Formula	Symmetry	System	Functional	Remark	Result
disilicon dinitride oxide (Si2N2O)	-	Si recoil, sinoite structure (c < b < a), 3 N and 1 O neighbours, 200-atom cell, 0 K, knock-on about 3° from [010], 31° from a bonded-neighbour direction, line of flight 0.9 Å from the N atom 1.5 Å ahead, one 51.4 eV recoil event	PBEsol on r²SCAN geometries	not checked against measurements	maximum potential energy along the trajectory relative to the perfect crystal 36.22 eV
MoS2	-	recoiling S atom, 2H polytype, bonded to 3 Mo, 150-atom cell at 0 K, at r2SCAN+rVV10's lattice, kicked along [-0.11 -0.89 1 -0.55], 104° from pointing at a bonded neighbour, on a line that passes 1.1 Å from the S atom 4.7 Å ahead, one trajectory after a recoil of 14.3 eV	r²SCAN molecular dynamics	-	PE at 443.9 fs, referenced to the perfect lattice 8.94 eV
aluminium trifluoride (AlF3)	-	Al recoil, α-AlF3 structure, struck atom bonded to 6 F, 176-atom cell, T = 0 K, recoil about 3° off [11-20] and 38° off the nearest bond vector, passing 0.2 Å from the Al atom 4.8 Å ahead, one 61.6 eV recoil run	RPBE on r²SCAN geometries	not checked against measurements	maximum potential energy along the trajectory relative to the perfect crystal 39.49 eV
carborundum (SiC)	P63mc	C recoil, polytype 4H, site: one of the inequivalent positions, coordination: 4 Si, cell: 192 atoms at 0 K, recoil direction: [0.01 0.04 -0.05 1], angle to bonded-neighbor direction: 69°, impact parameter: 0.1 Å to Si lying 3.1 Å ahead, recoil energy: 67.5 eV, one run	r²SCAN molecular dynamics	-	PE at 2.4 fs, referenced to the perfect lattice 3.93 eV; PE at 3.44 fs, referenced to the perfect lattice 6.57 eV; PE at 4.86 fs, referenced to the perfect lattice 12.15 eV; PE at 7.12 fs, referenced to the perfect lattice 41.63 eV; PE at 10.87 fs, referenced to the perfect lattice 19.04 eV; PE at 16.29 fs, referenced to the perfect lattice 21.00 eV
GaSb	F-43m	recoiling Sb atom, bonded to 4 Ga, 144-atom cell at 0 K, kicked along [0.75 0.4 1], 54° from pointing at a bonded neighbour, on a line that passes 1.4 Å from the Sb atom 4.1 Å ahead, one trajectory after a recoil of 13.1 eV	RPBE on r²SCAN geometries	not checked against measurements	maximum potential energy along the trajectory relative to the perfect crystal 9.79 eV
aluminium arsenide (AlAs)	F-43m	As recoil, single 14.3 eV recoil along [1 0.08 0.09] in a 144-atom cell at 0 K, 4-fold Al coordination, launched 55° from the vector to a bonded neighbour, initial line of flight passing 1.5 Å from the Al atom 4.5 Å ahead	HSE06 on r²SCAN geometries	not checked against measurements	maximum potential energy along the trajectory relative to the perfect crystal 11.54 eV
tungsten(IV) sulfide (WS2)	-	S recoil, 2H phase, W coordination 3, 150 atoms, 0 K, r2SCAN+rVV10 a and c, Miller-Bravais recoil direction [-1 0.04 0.96 0.42], 4° from the nearest bond, impact parameter 0.2 Å relative to the W atom 2.4 Å ahead, one trajectory, recoil energy 17.2 eV	r²SCAN molecular dynamics	-	PE at 4.48 fs, referenced to the perfect lattice 2.43 eV; PE at 5.68 fs, referenced to the perfect lattice 4.34 eV; PE at 8.42 fs, referenced to the perfect lattice 10.78 eV; PE at 11.9 fs, referenced to the perfect lattice 15.04 eV; PE at 17.39 fs, referenced to the perfect lattice 4.05 eV; PE at 26.66 fs, referenced to the perfect lattice 1.96 eV